Computed values

We ran r2SCAN+rVV10 on In4HgSe3 [Pmn21] and found that its formation energy per atom is -0.37 eV atom⁻¹.